Simulation summary

We ran ωB97M-V/SMD//B3LYP-D4 with no outer waters on aqueous [Ce(NO3)(H2O)8]²⁺ (capped square antiprismatic, doublet, ligand bound by 1 O; ligand, in any protonation state: nitrate) and found that its ε<sub>HOMO</sub> is -9.300 eV, its LUMO eigenvalue (state may have diffuse character) is 0.245 eV, its ΔG<sub>solv</sub> (implicit solvent) is -1065.0 kJ/mol and its electric dipole moment with respect to the center of mass is 27.06 D.
We ran r²SCAN on a Zn atom (neighbours O at 1.94, 1.96 and 1.98 Å; H at 1.64 Å; nearest metal Zn at 2.85 Å; 1.64 Å from the defect) at interstitial H (charge -1; as H on metal; nearest metals Zn at 1.6 Å, In at 2.1 Å, Zn at 2.1 Å, Ga at 3.0 Å and In at 3.2 Å) in low-density amorphous structure of InGaZnO<sub>4</sub> at 4.75 grams per cubic centimetre (remark: not checked against measurements; a learned potential made the glass; usually not the lowest form at this charge; without the cell's charged background, about 0.2 eV higher per unit of positive charge; with the core hole its sign may differ) and found that its initial-state Zn 1s binding energy relative to the average for zinc in the defect-free film is 0.19 eV and its initial-state ΔBE(Zn 1s) vs. the same atom without the defect is -0.09 eV.
We ran r2SCAN+rVV10 on RuO4 adsorbed on Ru(0001), with a quarter layer of O in hcp hollows (2×2) (1.01 nm² cell) (remark: a lower, reacted state exists) and found that its shift in the slab cell's dipole moment caused by adsorption (positive end towards vacuum counted as positive) is -0.20 e Å, its work function change upon adsorption is 0.36 eV, its zero-point energy (ZPE) contribution to the adsorption energy is -0.02 eV and its adsorption entropy ΔS<sub>ads</sub> at 250 °C and 1 bar, harmonic approximation is -173 J/(mol K).
When Ba-doped polar orthorhombic ZrO<sub>2</sub> (Pca2₁) with Ba on 3.12% of cation sites and charge-compensating vacancies on 1.56% of O sites ((111) film, +2% biaxial strain, Zr<sub>31</sub>BaO<sub>63</sub> SQS cell, homogeneous polarization switching with polar and spacer layers interchanged) is calculated with LDA (remark: the same calculation in r2SCAN+rVV10 missed its lab check; real films switch at far lower fields), the intrinsic coercive field for forward switching, from the steepest slope of the energy path is 6.8 MV/cm and the backward-switching intrinsic E<sub>c</sub>, from the steepest gradient of the energy–polarization path is 6.5 MV/cm.
We ran optB88-vdW//rev-vdW-DF2 on Co(0001): cyclo[C(CH<sub>3</sub>)N(CH<sub>3</sub>)SiHN(CH<sub>3</sub>)]* → cyclo[C(CH<sub>3</sub>)N(CH<sub>3</sub>)SiN(CH<sub>3</sub>)]* + H* (remark: not checked against measurements) and found that its ΔE<sub>r</sub> (each adsorbed species calculated separately) is -0.14 eV.
When perovskite SrTiO3 with 3 Ba for Sr in 4 formula units (lowest arrangement found, (001) film clamped to the lattice of LaNiO3, space group P4mm) is calculated with GGA-PBEsol (remark: not checked against measurements; for one orientation of the dopants), the calculated bandgap is 1.9 eV.
We ran ωB97M-V//ωB97X-D3(BJ) on the ZrBr<sub>3</sub> + Cl channel of gas-phase ZrClBr<sub>3</sub> dissociation (remark: not checked against measurements) and found that its BDE(0 K) is 4.83 eV.
When thermal ALD of Ir on Ir(111) from Ir(acac)3, then CH3CH2I, then H2 (doses: 10 Pa for 2 s then 100 Pa for 10 s then 100 Pa for 10 s, with 5 s purges, acac: acetylacetonate) is calculated with a mean-field microkinetic model on r2SCAN+rVV10//rev-vdW-DF2 (worse than guessing on published processes) (remark: this model missed its lab check; the model has no sink for the precursor's carbon, so any that stays limits growth; no sign that the precursor is stable), the upper edge of the ALD window within the scanned range of 50 to 400 °C is 400 °C.
We ran r2SCAN+rVV10 on single-layer GeSe with the SnS-type structure (under -1% biaxial strain, homogeneous polarization switching with fixed lattice constants) (remark: not checked against measurements; the gap closes away from the polar form, so it's sensitive to the k-mesh) and found that its polarization switching barrier is 367.58 meV per 4-atom cell.
When HCl on CO/Rh(111) at a precoverage of 7.9 CO/nm² (simulation cell of 1.01 nm² in the surface plane) is calculated with RPBE//rev-vdW-DF2 (remark: the same calculation in rev-vdW-DF2 missed its lab check on clean surfaces), the surface binding energy of the adsorbate, E<sub>b</sub> (negative if bound) is 0.53 eV and the weakening of adsorption relative to the clean surface (positive if weaker) is 0.37 eV.
When the first intermediate in the aqueous cleavage of the Si-Si bond of SiH2(OH)-Si(SiH3)2GeH3 (a cluster model of SiGe) by F⁻ (3 further explicit waters, etchant at 1 mol/L, associative path; at this point: adduct) is calculated with ωB97M-V/SMD//B3LYP-D4, the Wiberg bond index of the Si–Si bond to the leaving group is 0.89, the central Si atomic charge (IAO) is 0.97 e, the IAO-derived partial atomic charge on the Si being displaced is -0.19 e and the Si-F WBO (newly formed bond) is 0.36.
We ran r2SCAN+rVV10 on the band of the symmetric Si-H stretch of SiH2 bonded to two Si (one mode per cell) at the reacting site after the step Si2H6(g) → Si2H5* + H* (at an adatom and the nearest rest atom (bare Si and bare Si)) on clean Si(111)-2×2 with adatoms (lateral cell size 1.5 nm²) (remark: the product may have lower forms) and found that its harmonic vibrational frequency is 2167 cm-1, its band position with Morse anharmonic correction is 2088 cm-1 and its harmonic wavenumber ν̃ of the deuterated analogue (D instead of H) is 1550 cm-1.
We ran LAK on r2SCAN geometries on an O atom (bonded to 1 In, 1 Ga and 1 Zn; 3.03 Å from the defect) at an O vacancy holding one H (charge -1; as H on metal; the missing O was bonded to 1 In and 2 Zn; nearest metals Zn at 1.9 Å, Zn at 2.3 Å, Zn at 2.9 Å, In at 2.9 Å and Zn at 3.3 Å) in amorphous In-Ga-Zn oxide (In:Ga:Zn = 1:1:2) (remark: such values missed their lab check; a learned potential made the glass; it may ionize in a larger cell; metals trap two of the electrons, and in HSE06 such forms are almost never as stable as charge +1; includes a lasting rearrangement of the glass) and found that its NQCC C_Q for ¹⁷O is 3.73 MHz.
We ran scalar-relativistic CCSD(T) on an isolated pair of neutral H and Ti atoms (lowest electronic state found, relative to the separate atoms) (remark: not checked against measurements) and found that its two-body interaction energy at 0.6 Å separation is 38.55 eV, its two-body interaction energy at 0.7 Å separation is 22.85 eV, its two-body interaction energy at 0.8 Å separation is 13.91 eV, its two-body interaction energy at 0.9 Å separation is 8.418 eV, its two-body interaction energy at 1 Å separation is 4.849 eV and its two-body interaction energy at 1.1 Å separation is 2.458 eV.
We ran binary-encounter-Bethe (BEB) theory on Hartree-Fock orbitals with an ωB97M-V threshold on gaseous SiH3OO (name: silylperoxyl radical) (remark: not checked against measurements) and found that its total ionisation cross section σ<sub>ion</sub> for 12 eV electrons is 0.0486 Å², its total ionisation cross section σ<sub>ion</sub> for 15 eV electrons is 0.393 Å², its total ionisation cross section σ<sub>ion</sub> for 20 eV electrons is 1.59 Å², its total ionisation cross section σ<sub>ion</sub> for 30 eV electrons is 3.73 Å², its total ionisation cross section σ<sub>ion</sub> for 50 eV electrons is 5.67 Å² and its total ionisation cross section σ<sub>ion</sub> for 70 eV electrons is 6.24 Å².
We ran r2SCAN+rVV10 on a C atom (in C3H9Si; bonded to 3 H and Si; C-Si 1.89 Å; one of 2 alike) of reacted SiMe3(NHSiMe3) (split into C3H10NSi (on Ta) and C3H9Si (on Ta)) on bare cubic TaN(100), distorted (coverage 0.65 per nm²) (remark: the thin slab distorts; the surface is metastable, as it has a lower form; other products may be lower) and found that its length of the shortest carbon–hydrogen bond is 1.09 angstrom, its C-H bond length (max) is 1.10 angstrom and its height above the topmost non-hydrogen atom of the adsorbate-free surface is 3.1 angstrom.
When wurtzite GaN co-doped with Li (2.08% of cation sites) and Hf (4.17% of cation sites) (cell and ions relaxed to zero stress, single Ga<sub>45</sub>Hf<sub>2</sub>LiN<sub>48</sub> SQS cell) is calculated with r2SCAN+rVV10 (remark: not checked against measurements), the static dielectric tensor component ε<sub>11</sub> = ε<sub>22</sub> at constant strain (3 ∥ c) is 9.79 and the static k value along c at fixed strain is 11.03.
We ran r²SCAN on one impact of a neutral 25 eV Ar atom on Mo(110), with half a layer of O in threefold hollows (2×1) (incident along the normal, on a line that passes 0.72 Å from O 1.1 Å above the top and 0.97 Å from Mo 0.1 Å below the top, slab at 0 K, at the moment of the greatest force on the projectile) (remark: not checked against measurements; one trajectory, not a mean) and found that its E<sub>pot</sub> − E<sub>pot</sub>(slab at rest, projectile at ∞) is 14.12 eV.
When an O atom (bonded to 1 In, 1 Ga and 1 Zn; 2.32 Å from the defect) at an O vacancy (charge +2; the missing O was bonded to 2 Ga and 1 Zn; nearest metals Ga at 1.8 Å, Zn at 2.0 Å, Ga at 2.7 Å, Zn at 3.0 Å and Zn at 3.5 Å) in amorphous In-Ga-Zn-O (In:Ga:Zn = 1:3:6) is calculated with r²SCAN (remark: such values missed their lab check; a learned potential made the glass; includes a lasting rearrangement of the glass), the NQCC C_Q for ¹⁷O is 4.88 MHz and the electric-field-gradient (EFG) asymmetry η is 0.83.
We ran LC-ωPBE-D3(BJ)/SMD//B3LYP-D4 with no outer waters on the aqueous conversion of [RuF(OH)5]²⁻ (octahedral, triplet) to [RuF(OH)5]²⁻ (octahedral, singlet) (remark: not checked against measurements; a species may have a lower form) and found that its ΔG⦵ at 25 °C is 80.9 kJ/mol.
When an arsenic atom occupying a gallium lattice site in β-gallia (C2/m) (octahedral Ga site, +2 charge state, free-carrier scattering neglected, defect concentration 1×10²⁰ cm⁻³, directionally averaged) is calculated with PBEsol (partly with r2SCAN force constants) + T-matrix and Boltzmann transport (remark: the same calculation in r2SCAN missed its lab check on dopants that give free carriers; the defect's scattering is probably a little low), the lattice thermal conductivity κ<sub>L</sub> at 300 K including only the force-constant perturbation of the defect is 15.7 W m-1 K-1.
We ran r2SCAN+rVV10 on rescaled rev-vdW-DF2 geometries on the Si-terminated C54 TiSi<sub>2</sub>(111) slab with Pt substituted at one Si site 3.1 Å below the surface (unit cell with a < b < c) (remark: the same calculation in rev-vdW-DF2 missed its lab check on pure metals; the clean surface is partly reconstructed) and found that its E<sub>f</sub>(Pt_Si) with respect to solid Pt and Si is 0.00 eV and its energy of the impurity at this site relative to the same kind of site 4.4 Å deep (negative means more stable here) is -0.28 eV.
When BaAg<sub>2</sub>Sn<sub>2</sub> (I4/mmm) (crystal structure from r2SCAN) is calculated with r2SCAN + Boltzmann transport with a constant mean free path (remark: this method missed its lab check; the bands' parts of the mean Hall coefficient nearly cancel, so unequal scattering could change even its sign), the Hall carrier density at 295 K from the absolute value of the average Hall coefficient is 14.3 ×10²² cm⁻³ and the μ<sub>Hall</sub>/ℓ (T = 295 K, MFP ℓ in nm) is 0.262 cm²/Vs.
When a 3-layer stack of GaSe in AbbA BccB CbbC stacking (anion positions in capital letters, lowest atomic plane first) is calculated with LDA (remark: not checked against measurements), the interplanar spacing across the van der Waals gap between layers 1 and 2 from the bottom is 3.096 angstrom and the interplanar spacing across the van der Waals gap between layers 2 and 3 from the bottom is 3.144 angstrom.